First-principles data

When Ge substituting for Al (site 2 of 3) in In3Al3PAs5 in P3m1 (1 in 9) is calculated with PBE, the calculated gap between filled and empty levels is 0.000 eV.